Relaxed structures from a DFT study of an As dangling bond (backed by two Ga and one Al) near the interface of Al2O3 on As-terminated GaAs(001)

They can include metastable forms and reference structures, such as a clean host or a free molecule. Learned potentials proposed many of the starting structures, and made any amorphous part.

A reaction's end (Al56As56Ga48H4O78, charge +1, net moment 1 μB), relaxed in r2SCAN:
242
Lattice="11.3358 0 0 0 11.3358 0 -0.0883 -0.3394 31.3893" pbc="T T T"
H 2.819 2.775 0.22
As 10.443 4.357 0.231
As 0.788 6.21 0.259
As 1.067 0.568 0.412
As 3.909 3.831 0.401
As 7.45 7.281 0.358
As 10.237 9.998 0.513
As 4.848 10.159 0.717
As 6.566 0.553 0.922
Ga 8.541 5.437 1.577
Ga 0.026 2.541 1.677
Ga 11.211 8.028 1.721
Ga 2.567 5.36 1.815
Ga 5.458 2.56 1.921
Ga 5.844 8.206 1.902
Ga 2.79 11.051 1.893
Ga 8.577 10.877 2.054
As 7.096 3.974 3.05
As 4.176 6.792 3.083
As 1.406 9.448 3.148
As 9.912 1.203 3.206
As 1.364 3.848 3.289
As 9.82 6.735 3.254
As 4.119 1.136 3.377
As 7.115 9.551 3.475
Ga 5.619 5.358 4.516
Ga 0.003 10.984 4.55
Ga 8.445 2.567 4.615
Ga 11.263 5.313 4.641
Ga 2.807 8.127 4.64
Ga 5.623 11.033 4.735
Ga 2.755 2.537 4.801
Ga 8.511 8.108 4.803
As 1.389 6.713 6.042
As 1.342 1.037 6.084
As 7.069 1.133 6.064
As 9.851 3.927 6.075
As 4.254 3.976 6.053
As 6.999 6.698 6.074
As 4.186 9.573 6.067
As 9.949 9.61 6.062
Ga 5.641 2.536 7.481
Ga 11.262 2.473 7.484
Ga 2.806 5.341 7.498
Ga 8.434 5.317 7.508
Ga 0.001 8.159 7.466
Ga 5.613 8.164 7.483
Ga 2.784 10.984 7.51
Ga 8.49 11.014 7.471
As 4.224 1.098 8.87
As 9.873 1.075 8.923
As 1.374 3.893 8.873
As 7.039 3.911 8.928
As 4.208 6.765 8.913
As 9.882 6.76 8.861
As 1.383 9.551 8.911
As 7.058 9.584 8.867
Ga 2.8 2.492 10.31
Ga 8.453 2.492 10.339
Ga 11.28 5.32 10.282
Ga 5.634 5.356 10.323
Ga 2.793 8.161 10.35
Ga 8.468 8.159 10.299
Ga 5.655 11.026 10.291
Ga 11.287 10.955 10.316
As 1.384 1.038 11.686
As 4.216 3.943 11.709
As 9.835 3.955 11.721
As 1.365 6.703 11.719
As 7.074 6.744 11.74
As 4.23 9.617 11.696
As 9.852 9.558 11.741
As 7.069 1.068 11.758
Ga 11.244 2.453 13.017
Ga 5.673 2.567 13.112
Ga 11.244 8.082 13.119
Ga 5.669 8.222 13.086
Ga 2.825 11.01 13.15
Ga 2.785 5.311 13.169
Ga 8.475 10.977 13.218
Ga 8.438 5.334 13.252
As 1.348 3.767 14.44
As 9.939 1.091 14.537
As 4.248 1.192 14.491
As 4.274 6.812 14.498
As 1.369 9.491 14.456
As 7.023 9.541 14.619
As 7.024 3.889 14.685
As 9.896 6.727 14.674
Ga 11.217 5.032 15.909
Ga 2.813 8.175 15.919
Ga 0.099 10.974 15.897
Ga 5.648 11.131 15.906
Ga 2.786 2.496 15.998
Ga 5.474 5.311 16.021
Ga 8.525 2.429 16.081
Ga 8.526 8.224 16.122
As 1.905 6.063 17.014
As 9.566 10.148 17.136
As 3.689 10.195 17.146
As 1.837 0.607 17.395
As 3.69 4.345 17.44
As 7.031 1.018 17.543
As 10.121 3.579 17.5
As 7.042 6.686 17.492
H 5.933 2.103 17.724
H 1.414 6.29 18.431
Al 8.696 5.209 18.571
Al 10.043 9.834 19.397
Al 4.244 10.253 19.487
O 9.738 6.112 19.669
Al 6.402 7.389 19.71
O 10.909 8.325 19.948
O 5.075 8.73 20.013
O 5.307 0.28 20.081
O 8.184 4.339 20.137
O 8.414 10.126 20.11
O 2.727 1.986 20.244
O 2.245 7.495 20.224
O 2.579 10.308 20.169
Al 7.27 0.122 20.253
Al 1.48 0.566 20.379
O 5.478 3.239 20.397
O 5.134 6.252 20.438
Al 1.199 9.071 20.381
O 0.062 10.649 20.404
O 8.26 1.596 20.544
Al 4.441 1.787 20.551
O 0.261 1.957 20.589
O 0.357 4.628 20.599
Al 3.951 7.547 20.695
Al 7.245 3.062 20.784
O 2.842 4.681 20.787
Al 1.548 5.912 20.755
O 7.75 7.738 20.782
Al 1.535 3.266 20.908
Al 9.89 4.753 20.897
Al 9.599 7.417 20.899
Al 4.593 4.69 21.1
Al 9.986 1.653 21.262
Al 7.878 9.238 21.838
O 9.703 3.264 22.046
O 9.611 8.897 22.139
O 7.201 10.916 22.096
O 9.752 6.051 22.151
O 1.073 9.055 22.16
O 1.773 0.612 22.263
O 4.396 1.697 22.326
O 3.776 7.71 22.433
Al 10.94 10.116 22.364
O 10.145 0.398 22.485
O 1.332 6.366 22.485
O 7.011 2.908 22.565
O 4.846 4.516 22.823
O 1.482 3.442 22.867
Al 3.402 0.39 23.002
Al 2.079 7.908 23
O 4.129 10.235 22.982
O 6.689 8.524 23.159
Al 4.946 8.804 23.257
Al 5.447 2.62 23.41
Al 8.57 3.059 23.386
Al 1.342 1.796 23.535
Al 7.505 0.224 23.723
Al 1.319 5.056 23.671
Al 9.551 5.936 23.871
O 8.632 1.548 24.212
O 11.197 10.316 24.182
O 6.007 0.942 24.337
O 8.504 4.51 24.338
Al 10.037 0.399 24.488
O 2.737 1.14 24.481
Al 4.614 5.065 24.549
O 8.769 7.385 24.456
O 8.649 10.415 24.549
O -0.043 1.792 24.573
O 11.113 5.372 24.638
O 2.777 5.599 24.559
O 2.059 8.454 24.668
Al 6.746 7.669 24.804
O 4.996 3.342 24.932
O 4.93 8.238 24.934
O 6.286 5.935 24.996
Al 9.127 8.891 25.328
Al 0.779 9.5 25.385
Al 7.506 4.891 25.792
Al 3.488 9.008 25.793
Al 5.615 0.373 25.965
O 4.253 10.603 25.956
Al 2.85 0.535 26.158
Al -0.028 1.983 26.331
Al 2.744 6.055 26.332
O 7.577 8.51 26.254
O 10.735 8.752 26.302
O 1.915 10.335 26.374
O 10.3 0.532 26.521
O 4.148 5.044 26.488
Al 10.841 5.146 26.469
O 8.979 5.59 26.601
Al 4.759 3.4 26.698
O 4.469 1.538 26.806
O 1.68 1.843 26.81
O 6.995 0.078 26.899
O 1.16 5.646 26.949
O 10.652 3.473 26.952
O 6.59 3.845 26.954
O 3.173 7.691 26.967
Al 7.72 8.388 27.976
Al 11.123 8.717 28.127
Al 10.325 0.329 28.295
O 3.794 3.155 28.426
Al 8.836 5.63 28.373
Al 1.7 2.336 28.538
O 7.448 6.725 28.52
Al 6.953 0.136 28.61
O 10.567 5.519 28.58
O 9.401 8.631 28.609
Al 4.467 1.4 28.69
Al 6.851 3.566 28.712
O 1.044 7.638 28.719
O 0.218 10.376 28.693
O 11.164 1.801 28.8
Al 2.968 7.739 28.758
O 8.545 3.977 28.937
Al 1.058 5.759 28.889
O 5.157 -0.223 28.973
O 2.694 0.919 29.045
O 6.263 1.936 28.98
Al 10.584 3.574 28.954
O 8.78 0.021 29.125
O 1.112 3.903 29.075
O 2.908 5.935 29.132
O 7.07 9.52 29.193
O 4.856 7.788 29.276
O 5.687 4.854 29.373
O 2.971 9.453 29.376
Al 3.924 4.529 29.543
Al 1.788 10.781 29.588
Al 6.109 6.568 29.747
Al 4.809 9.55 29.707
Al 8.749 9.715 29.971
H 6.774 0.517 30.86

A reaction's end (Al56As56Ga48H4O78, charge +1, net moment 1 μB), relaxed in r2SCAN:
242
Lattice="11.3358 0 0 0 11.3358 0 -0.0883 -0.3394 31.3893" pbc="T T T"
As 10.132 4.003 0.195
As 3.602 3.546 0.273
As 1.216 6.628 0.276
As 7.506 7.333 0.333
As 0.857 0.401 0.385
H 11.241 5.154 0.367
As 10.307 10.022 0.564
As 4.825 10.153 0.74
As 6.53 0.58 0.93
Ga 8.486 5.406 1.565
Ga 11.276 2.477 1.73
Ga 2.707 5.301 1.709
Ga 5.334 2.673 1.757
Ga 0.044 8.07 1.824
Ga 5.864 8.198 1.904
Ga 2.741 11.023 1.908
Ga 8.55 10.929 2.087
As 7.04 3.957 3.023
As 4.225 6.756 3.081
As 1.353 3.879 3.213
As 9.854 6.721 3.187
As 4.112 1.169 3.307
As 9.901 1.176 3.293
As 1.428 9.495 3.273
As 7.127 9.546 3.474
Ga 5.641 5.351 4.53
Ga 8.404 2.591 4.615
Ga 11.27 5.301 4.613
Ga -0.003 10.994 4.649
Ga 2.735 2.556 4.736
Ga 2.858 8.089 4.652
Ga 5.599 11.05 4.692
Ga 8.541 8.083 4.769
As 4.239 3.968 6.033
As 1.392 6.699 6.03
As 1.365 1.072 6.098
As 7.045 1.132 6.05
As 9.846 3.936 6.061
As 7.027 6.696 6.069
As 4.207 9.575 6.061
As 9.936 9.583 6.083
Ga 5.625 2.537 7.47
Ga 11.262 2.489 7.483
Ga 2.808 5.332 7.49
Ga 8.445 5.319 7.511
Ga 0.01 8.144 7.47
Ga 5.635 8.166 7.474
Ga 2.796 10.988 7.504
Ga 8.473 11.012 7.464
As 4.228 1.097 8.874
As 9.869 1.076 8.906
As 1.373 3.899 8.877
As 7.035 3.909 8.914
As 4.215 6.766 8.895
As 9.891 6.754 8.869
As 1.39 9.553 8.9
As 7.059 9.586 8.873
Ga 2.799 2.492 10.308
Ga 8.45 2.492 10.329
Ga 11.285 5.32 10.293
Ga 5.635 5.356 10.312
Ga 2.801 8.16 10.339
Ga 8.475 8.16 10.299
Ga 5.656 11.027 10.296
Ga 11.287 10.956 10.303
As 1.382 1.037 11.68
As 4.218 3.945 11.703
As 9.833 3.951 11.717
As 1.373 6.709 11.717
As 7.074 6.744 11.733
As 4.231 9.616 11.694
As 9.858 9.562 11.737
As 7.073 1.07 11.756
Ga 11.243 2.452 13.014
Ga 5.674 2.57 13.107
Ga 11.25 8.085 13.116
Ga 5.672 8.221 13.083
Ga 2.824 11.009 13.146
Ga 2.79 5.313 13.166
Ga 8.437 5.333 13.247
Ga 8.479 10.979 13.216
As 1.349 3.768 14.434
As 9.942 1.092 14.537
As 4.248 1.193 14.485
As 4.277 6.814 14.497
As 1.371 9.493 14.457
As 7.025 9.542 14.616
As 7.024 3.891 14.682
As 9.897 6.728 14.667
Ga 11.218 5.033 15.903
Ga 2.817 8.177 15.919
Ga 0.102 10.975 15.898
Ga 5.649 11.134 15.902
Ga 2.787 2.497 15.993
Ga 5.474 5.311 16.021
Ga 8.524 2.429 16.078
Ga 8.528 8.224 16.12
As 1.904 6.066 17.009
As 9.567 10.149 17.136
As 3.693 10.197 17.146
As 1.841 0.609 17.392
As 3.688 4.347 17.437
As 7.03 1.022 17.539
As 10.122 3.58 17.495
As 7.043 6.685 17.491
H 5.933 2.108 17.716
H 1.41 6.295 18.425
Al 8.694 5.206 18.569
Al 10.043 9.837 19.398
Al 4.246 10.252 19.489
O 9.739 6.11 19.665
Al 6.402 7.387 19.711
O 10.909 8.325 19.945
O 5.075 8.726 20.012
O 5.311 0.278 20.083
O 8.185 4.336 20.137
O 8.416 10.128 20.112
O 2.73 1.983 20.25
O 2.246 7.494 20.222
O 2.581 10.307 20.168
Al 7.271 0.121 20.264
Al 1.483 0.565 20.386
O 5.478 3.238 20.407
O 5.137 6.249 20.442
Al 1.2 9.069 20.38
O 0.064 10.649 20.405
O 8.259 1.595 20.548
Al 4.445 1.785 20.559
O 0.263 1.957 20.591
O 0.359 4.627 20.601
Al 3.951 7.543 20.695
Al 7.246 3.062 20.793
O 2.845 4.68 20.791
Al 1.551 5.91 20.754
O 7.752 7.739 20.78
Al 1.538 3.264 20.912
Al 9.891 4.751 20.894
Al 9.599 7.417 20.893
Al 4.595 4.689 21.114
Al 9.988 1.655 21.265
Al 7.881 9.234 21.843
O 9.701 3.265 22.049
O 9.744 6.051 22.144
O 9.614 8.896 22.14
O 7.204 10.914 22.103
O 1.074 9.052 22.159
O 1.776 0.609 22.266
O 4.402 1.687 22.333
O 3.777 7.705 22.433
Al 10.943 10.119 22.365
O 10.147 0.401 22.487
O 1.332 6.366 22.483
O 7.011 2.902 22.574
O 4.846 4.514 22.836
O 1.488 3.436 22.865
Al 3.405 0.38 23.006
Al 2.081 7.907 23.001
O 4.138 10.229 22.974
O 6.693 8.516 23.16
Al 4.95 8.797 23.257
Al 5.449 2.605 23.424
Al 8.572 3.055 23.393
Al 1.349 1.792 23.543
Al 7.511 0.219 23.732
Al 1.32 5.052 23.664
Al 9.537 5.931 23.86
O 8.637 1.545 24.219
O 11.209 10.326 24.177
O 8.502 4.505 24.349
O 6.014 0.93 24.356
Al 10.047 0.404 24.498
O 2.742 1.128 24.486
O 8.759 7.377 24.454
O -0.031 1.799 24.587
Al 4.606 5.05 24.565
O 11.103 5.361 24.613
O 2.764 5.595 24.566
O 8.656 10.411 24.551
O 2.066 8.465 24.666
Al 6.747 7.657 24.808
O 4.974 3.318 24.939
O 4.936 8.227 24.932
O 6.288 5.924 25.008
Al 9.122 8.883 25.323
Al 0.786 9.509 25.381
Al 7.503 4.881 25.81
Al 3.497 8.989 25.794
Al 5.618 0.356 25.986
O 4.253 10.586 25.958
Al 2.857 0.531 26.168
Al 2.735 6.032 26.348
O 7.582 8.503 26.262
O 10.733 8.743 26.28
Al -0.007 1.976 26.354
Al 10.825 5.122 26.423
O 1.906 10.341 26.389
O 10.306 0.522 26.499
O 4.145 5.029 26.477
O 8.993 5.591 26.608
Al 4.737 3.38 26.709
O 4.468 1.512 26.832
O 1.706 1.855 26.821
O 6.993 0.051 26.927
O 10.638 3.468 26.945
O 1.13 5.619 26.935
O 6.572 3.832 26.958
O 3.172 7.673 26.963
Al 7.724 8.384 27.987
Al 11.124 8.687 28.091
Al 10.329 0.321 28.265
O 3.76 3.142 28.423
Al 8.837 5.624 28.384
O 7.441 6.718 28.513
Al 6.944 0.118 28.64
Al 1.748 2.36 28.558
O 9.417 8.604 28.616
Al 4.453 1.386 28.734
O 11.181 1.783 28.75
Al 6.829 3.555 28.719
O 10.552 5.501 28.669
O 1.04 7.612 28.675
O 0.194 10.345 28.664
Al 2.963 7.7 28.757
Al 10.562 3.543 28.939
O 8.523 3.966 28.901
Al 1.051 5.735 28.859
O 5.145 -0.249 28.997
O 6.249 1.92 28.997
O 8.806 0.026 29.125
O 2.666 0.886 29.074
O 1.072 3.897 29.106
O 2.909 5.888 29.069
O 7.121 9.525 29.221
O 4.847 7.781 29.292
O 5.679 4.842 29.397
O 2.941 9.424 29.371
Al 1.752 10.742 29.548
Al 3.912 4.484 29.625
Al 6.106 6.558 29.745
Al 4.751 9.539 29.736
Al 8.812 9.729 29.948
H 6.822 0.394 30.86

A reaction's end (Al56As56Ga48H4O78, charge +1, net moment 1 μB), relaxed in r2SCAN:
242
Lattice="11.3358 0 0 0 11.3358 0 -0.0883 -0.3394 31.3893" pbc="T T T"
As 10.447 4.362 0.206
As 0.797 6.25 0.192
As 3.542 3.496 0.289
As 7.535 7.376 0.332
As 0.887 0.413 0.371
As 10.31 10.019 0.546
As 4.849 10.162 0.726
As 6.543 0.596 0.923
Ga 3.128 5.801 1.01
Ga 0.002 2.538 1.618
Ga 8.568 5.469 1.563
Ga 5.334 2.678 1.755
Ga 11.322 7.994 1.755
Ga 5.912 8.246 1.916
Ga 2.764 11.02 1.891
Ga 8.575 10.956 2.069
H 2.203 4.695 2.724
As 7.076 3.971 2.97
As 4.262 6.798 3.037
As 9.938 1.23 3.222
As 9.847 6.749 3.247
As 1.426 9.443 3.184
As 4.124 1.161 3.312
As 1.25 3.73 3.4
As 7.163 9.589 3.483
Ga 5.659 5.348 4.484
Ga 8.416 2.592 4.579
Ga 2.859 8.095 4.614
Ga 0.006 10.98 4.571
Ga 11.235 5.329 4.686
Ga 5.612 11.056 4.698
Ga 2.782 2.48 4.827
Ga 8.531 8.113 4.802
As 7.064 1.143 6.04
As 4.269 3.977 6.028
As 1.416 6.711 6.032
As 4.208 9.568 6.046
As 1.353 1.012 6.109
As 9.825 3.921 6.081
As 7.017 6.693 6.061
As 9.958 9.607 6.073
Ga 5.647 2.541 7.47
Ga 11.264 2.47 7.481
Ga 2.823 5.331 7.489
Ga 8.434 5.321 7.519
Ga 0.023 8.156 7.465
Ga 5.63 8.161 7.468
Ga 2.804 10.959 7.517
Ga 8.486 11.023 7.459
As 4.236 1.095 8.862
As 9.873 1.074 8.917
As 1.381 3.891 8.862
As 7.039 3.91 8.928
As 4.22 6.764 8.9
As 9.897 6.758 8.857
As 1.396 9.541 8.917
As 7.065 9.585 8.856
Ga 2.806 2.488 10.3
Ga 8.457 2.492 10.338
Ga 11.291 5.317 10.28
Ga 5.637 5.356 10.321
Ga 8.479 8.161 10.29
Ga 5.664 11.024 10.287
Ga 11.292 10.953 10.31
Ga 2.806 8.15 10.351
As 1.389 1.037 11.677
As 4.219 3.941 11.703
As 9.842 3.954 11.716
As 1.375 6.698 11.719
As 7.082 6.746 11.73
As 4.239 9.615 11.691
As 9.859 9.557 11.737
As 7.076 1.066 11.755
Ga 11.25 2.451 13.013
Ga 5.678 2.566 13.106
Ga 11.252 8.08 13.115
Ga 5.679 8.222 13.081
Ga 2.83 11.007 13.143
Ga 2.792 5.306 13.169
Ga 8.444 5.335 13.246
Ga 8.482 10.976 13.217
As 1.352 3.764 14.436
As 9.946 1.09 14.534
As 4.252 1.19 14.483
As 4.283 6.811 14.491
As 1.375 9.491 14.451
As 7.029 9.54 14.617
As 7.029 3.89 14.677
As 9.9 6.728 14.67
Ga 11.221 5.031 15.905
Ga 2.822 8.175 15.913
Ga 0.106 10.972 15.895
Ga 5.652 11.133 15.901
Ga 2.791 2.493 15.993
Ga 5.48 5.311 16.017
Ga 8.528 2.428 16.075
Ga 8.53 8.223 16.124
As 1.91 6.064 17.003
As 9.572 10.148 17.135
As 3.696 10.194 17.144
As 1.844 0.606 17.39
As 3.694 4.345 17.433
As 7.032 1.023 17.535
As 10.124 3.579 17.494
As 7.043 6.684 17.492
H 5.934 2.109 17.707
H 1.425 6.301 18.418
Al 8.695 5.204 18.571
Al 10.04 9.833 19.4
Al 4.243 10.247 19.49
O 9.736 6.107 19.67
Al 6.397 7.383 19.714
O 10.905 8.322 19.947
O 5.07 8.721 20.012
O 5.309 0.275 20.081
O 8.182 4.331 20.133
O 8.41 10.122 20.109
O 2.726 1.981 20.248
O 2.24 7.488 20.224
O 2.577 10.304 20.166
Al 7.268 0.116 20.267
Al 1.479 0.562 20.389
O 5.474 3.234 20.399
O 5.133 6.244 20.443
Al 1.196 9.066 20.382
O 0.061 10.646 20.404
O 8.257 1.59 20.543
Al 4.44 1.781 20.557
O 0.26 1.953 20.592
O 0.353 4.625 20.601
Al 3.946 7.539 20.698
Al 7.241 3.057 20.785
O 2.839 4.679 20.789
Al 1.544 5.907 20.764
O 7.748 7.734 20.781
Al 1.532 3.263 20.913
Al 9.886 4.749 20.9
Al 9.596 7.412 20.899
Al 4.589 4.683 21.109
Al 9.984 1.649 21.263
Al 7.876 9.23 21.844
O 9.697 3.259 22.046
O 9.609 8.893 22.14
O 7.201 10.91 22.102
O 9.739 6.047 22.151
O 1.071 9.05 22.16
O 1.774 0.608 22.267
O 4.397 1.688 22.331
O 3.772 7.702 22.435
Al 10.938 10.113 22.367
O 10.14 0.394 22.484
O 1.322 6.365 22.489
O 7.006 2.895 22.565
O 4.838 4.502 22.832
O 1.48 3.441 22.868
Al 3.404 0.382 23.008
Al 2.076 7.904 23.005
O 4.132 10.229 22.967
O 6.687 8.516 23.157
Al 4.944 8.798 23.256
Al 5.445 2.611 23.419
Al 8.564 3.052 23.387
Al 1.347 1.795 23.538
Al 7.503 0.216 23.731
Al 1.306 5.055 23.678
Al 9.53 5.928 23.87
O 8.63 1.542 24.214
O 11.202 10.321 24.18
O 6.005 0.93 24.349
O 8.484 4.502 24.336
Al 10.039 0.399 24.492
O 2.739 1.135 24.485
O 8.752 7.381 24.453
O -0.041 1.794 24.571
Al 4.602 5.052 24.559
O 11.091 5.366 24.632
O 2.765 5.599 24.56
O 8.649 10.408 24.553
O 2.062 8.467 24.668
Al 6.742 7.66 24.806
O 5.001 3.327 24.944
O 4.933 8.237 24.932
O 6.275 5.928 24.992
Al 9.115 8.883 25.33
Al 0.78 9.508 25.386
Al 7.481 4.875 25.794
Al 3.493 8.999 25.793
Al 5.612 0.366 25.983
O 4.248 10.596 25.955
Al 2.853 0.537 26.167
Al -0.021 1.985 26.331
Al 2.74 6.043 26.343
O 7.573 8.501 26.266
O 10.728 8.744 26.288
O 1.904 10.343 26.389
O 10.3 0.532 26.503
O 4.149 5.039 26.468
Al 10.817 5.146 26.464
O 8.949 5.585 26.59
Al 4.742 3.393 26.715
O 4.464 1.523 26.828
O 1.687 1.852 26.813
O 6.99 0.062 26.918
O 10.629 3.468 26.936
O 1.142 5.642 26.923
O 6.573 3.845 26.977
O 3.176 7.684 26.961
Al 7.707 8.38 27.991
Al 11.116 8.694 28.102
Al 10.323 0.333 28.271
O 3.779 3.161 28.415
Al 8.814 5.623 28.362
Al 1.73 2.359 28.542
O 10.549 5.524 28.541
O 7.427 6.717 28.529
Al 6.943 0.133 28.631
O 9.403 8.611 28.616
Al 4.455 1.407 28.732
Al 6.836 3.563 28.736
O 1.044 7.634 28.692
O 0.193 10.357 28.663
O 11.163 1.797 28.782
Al 2.974 7.708 28.753
Al 10.571 3.566 28.92
O 8.538 3.972 28.939
Al 1.047 5.756 28.856
O 5.145 -0.23 28.992
O 6.26 1.926 28.996
O 1.079 3.909 29.05
O 8.796 0.027 29.126
O 2.666 0.9 29.059
O 2.903 5.9 29.065
O 7.098 9.53 29.216
O 4.857 7.789 29.278
O 5.683 4.836 29.434
O 2.957 9.434 29.367
Al 1.763 10.748 29.529
Al 3.906 4.493 29.635
Al 4.778 9.546 29.718
Al 6.093 6.56 29.774
Al 8.79 9.728 29.95
H 6.826 0.434 30.856

A reaction's end (Al56As56Ga48H4O78, charge +1, net moment 1 μB), relaxed in r2SCAN:
242
Lattice="11.3358 0 0 0 11.3358 0 -0.0883 -0.3394 31.3893" pbc="T T T"
As 10.371 4.291 0.203
As 0.8 6.116 0.2
As 3.627 3.508 0.257
As 7.52 7.383 0.339
As 0.889 0.498 0.365
As 10.331 10.123 0.519
As 4.816 10.172 0.731
As 6.543 0.572 0.932
Ga 0.682 8.377 1.098
Ga 8.522 5.448 1.516
Ga 11.287 2.558 1.705
Ga 2.619 5.209 1.671
Ga 5.364 2.675 1.753
Ga 5.836 8.203 1.888
Ga 2.757 11.075 1.918
Ga 8.548 10.915 2.097
H 10.623 7.616 2.683
As 7.063 3.98 2.99
As 4.162 6.738 3.003
As 9.893 1.208 3.248
As 1.427 9.498 3.21
As 4.141 1.191 3.318
As 1.357 3.848 3.269
As 9.721 6.602 3.371
As 7.11 9.533 3.478
Ga 5.602 5.35 4.479
Ga 8.396 2.595 4.6
Ga 2.844 8.09 4.6
Ga 11.308 10.997 4.599
Ga 11.29 5.257 4.69
Ga 5.597 11.049 4.698
Ga 2.747 2.528 4.769
Ga 8.461 8.095 4.858
As 7.043 1.136 6.047
As 4.238 3.973 6.032
As 1.396 6.719 6.032
As 4.188 9.562 6.043
As 1.347 1.042 6.093
As 9.829 3.904 6.091
As 6.955 6.671 6.091
As 9.927 9.596 6.079
Ga 5.621 2.537 7.469
Ga 11.254 2.461 7.496
Ga 2.803 5.337 7.49
Ga 8.42 5.308 7.517
Ga -0.002 8.15 7.469
Ga 5.594 8.163 7.489
Ga 2.783 10.969 7.499
Ga 8.465 11.018 7.468
As 4.216 1.089 8.862
As 9.859 1.064 8.924
As 1.365 3.894 8.869
As 7.023 3.899 8.927
As 4.194 6.76 8.915
As 9.875 6.752 8.859
As 1.38 9.545 8.908
As 7.044 9.582 8.866
Ga 2.791 2.486 10.302
Ga 8.442 2.486 10.34
Ga 11.273 5.315 10.285
Ga 5.625 5.351 10.321
Ga 8.462 8.158 10.295
Ga 11.279 10.946 10.314
Ga 5.645 11.023 10.292
Ga 2.783 8.154 10.354
As 1.376 1.033 11.68
As 4.208 3.936 11.705
As 9.827 3.949 11.719
As 1.357 6.698 11.722
As 7.067 6.741 11.734
As 4.223 9.612 11.695
As 9.847 9.551 11.741
As 7.061 1.061 11.759
Ga 11.237 2.448 13.015
Ga 5.666 2.564 13.11
Ga 11.238 8.077 13.122
Ga 5.664 8.218 13.084
Ga 2.818 11.006 13.147
Ga 2.781 5.305 13.168
Ga 8.431 5.331 13.249
Ga 8.47 10.972 13.219
As 1.343 3.761 14.437
As 9.936 1.086 14.536
As 4.242 1.188 14.487
As 4.271 6.807 14.495
As 1.365 9.487 14.455
As 7.019 9.535 14.618
As 7.019 3.886 14.681
As 9.889 6.722 14.673
Ga 11.213 5.027 15.907
Ga 2.812 8.172 15.917
Ga 0.097 10.969 15.898
Ga 5.645 11.129 15.903
Ga 2.782 2.491 15.996
Ga 5.471 5.308 16.021
Ga 8.521 2.425 16.077
Ga 8.522 8.219 16.124
As 1.9 6.061 17.008
As 9.565 10.142 17.137
As 3.69 10.19 17.146
As 1.837 0.602 17.393
As 3.684 4.343 17.437
As 7.029 1.015 17.537
As 10.119 3.573 17.495
As 7.042 6.679 17.493
H 5.932 2.101 17.716
H 1.41 6.293 18.424
Al 8.698 5.203 18.572
Al 10.048 9.828 19.399
Al 4.251 10.246 19.489
O 9.743 6.105 19.668
Al 6.407 7.382 19.714
O 10.916 8.318 19.946
O 5.081 8.721 20.011
O 5.316 0.273 20.081
O 8.189 4.333 20.136
O 8.419 10.12 20.11
O 2.735 1.98 20.242
O 2.253 7.488 20.222
O 2.586 10.302 20.166
Al 7.276 0.114 20.265
Al 1.488 0.561 20.381
O 5.483 3.234 20.397
O 5.143 6.244 20.442
Al 1.207 9.064 20.38
O 0.07 10.642 20.402
O 8.265 1.589 20.541
Al 4.449 1.781 20.553
O 0.269 1.952 20.588
O 0.364 4.623 20.596
Al 3.957 7.539 20.697
Al 7.25 3.055 20.785
O 2.85 4.677 20.785
Al 1.555 5.906 20.758
O 7.758 7.732 20.783
Al 1.543 3.262 20.907
Al 9.896 4.747 20.897
Al 9.606 7.41 20.9
Al 4.6 4.682 21.107
Al 9.993 1.648 21.26
Al 7.886 9.229 21.843
O 9.708 3.257 22.043
O 9.62 8.891 22.138
O 7.21 10.909 22.1
O 9.755 6.044 22.151
O 1.083 9.048 22.159
O 1.786 0.606 22.26
O 4.406 1.688 22.326
O 3.784 7.7 22.435
Al 10.949 10.111 22.362
O 10.151 0.392 22.48
O 1.335 6.362 22.484
O 7.016 2.897 22.564
O 4.85 4.503 22.829
O 1.494 3.44 22.862
Al 3.415 0.379 23.002
Al 2.088 7.901 23.003
O 4.144 10.226 22.967
O 6.698 8.516 23.16
Al 4.955 8.795 23.259
Al 5.454 2.611 23.416
Al 8.576 3.052 23.384
Al 1.361 1.794 23.53
Al 7.513 0.217 23.729
Al 1.322 5.053 23.673
Al 9.549 5.927 23.872
O 8.641 1.541 24.21
O 11.212 10.317 24.175
O 6.014 0.932 24.343
O 8.502 4.501 24.334
Al 10.052 0.399 24.484
O 2.75 1.13 24.479
O 8.768 7.38 24.451
O 8.662 10.408 24.547
O -0.028 1.797 24.559
Al 4.617 5.054 24.557
O 11.114 5.37 24.636
O 2.779 5.599 24.556
O 2.074 8.458 24.669
Al 6.757 7.66 24.808
O 5.005 3.328 24.94
O 4.944 8.232 24.936
O 6.291 5.927 24.993
Al 9.133 8.883 25.323
Al 0.793 9.504 25.38
Al 7.501 4.876 25.792
Al 3.503 8.997 25.798
Al 5.619 0.368 25.974
O 4.259 10.594 25.952
Al 2.863 0.534 26.162
Al -0.005 1.988 26.318
Al 2.752 6.046 26.335
O 7.593 8.505 26.263
O 10.746 8.74 26.287
O 1.917 10.338 26.382
O 10.32 0.53 26.485
O 4.16 5.041 26.472
Al 10.843 5.148 26.469
O 8.972 5.588 26.587
Al 4.752 3.394 26.711
O 4.473 1.523 26.822
O 1.701 1.851 26.803
O 6.998 0.066 26.906
O 10.643 3.468 26.929
O 1.167 5.637 26.941
O 6.584 3.845 26.968
O 3.186 7.681 26.971
Al 7.738 8.394 27.988
Al 11.14 8.691 28.101
Al 10.343 0.333 28.248
O 3.799 3.16 28.417
Al 8.834 5.622 28.357
Al 1.735 2.345 28.537
O 7.457 6.73 28.521
Al 6.954 0.139 28.617
O 10.566 5.516 28.552
O 9.43 8.626 28.617
Al 4.465 1.402 28.724
Al 6.846 3.564 28.727
O 1.054 7.622 28.71
O 0.209 10.358 28.659
O 11.181 1.79 28.764
Al 2.979 7.709 28.764
Al 10.58 3.555 28.911
O 8.546 3.971 28.922
Al 1.069 5.738 28.893
O 5.159 -0.232 28.986
O 2.679 0.893 29.046
O 6.268 1.929 28.992
O 1.091 3.893 29.046
O 8.808 0.057 29.092
O 2.927 5.91 29.129
O 7.131 9.545 29.209
O 4.87 7.795 29.294
O 5.701 4.853 29.419
O 2.962 9.439 29.357
Al 1.77 10.752 29.541
Al 3.929 4.49 29.632
Al 4.772 9.555 29.724
Al 6.126 6.572 29.753
Al 8.821 9.773 29.925
H 6.835 0.401 30.864
